low-density a-InGaZnO4 (ρ = 4.75 g/cm³), O atom (bonded to 2 In and 1 Ga; 3.94 Å from the defect) at an O vacancy (charge 0; the missing O was bonded to 3 In; nearest metals In at 1.9 Å, In at 2.0 Å, In at 3.0 Å, Zn at 3.3 Å and In at 3.6 Å) | DFT (r2SCAN) (remark: not checked against measurements; a learned potential made the glass; with the core hole its sign may differ) | initial-state O 1s core-level binding energy shift relative to the O average in the defect-free film: -0.11 eV | O 1s BE shift (initial state only, same atom, defective minus pristine): -0.01 eV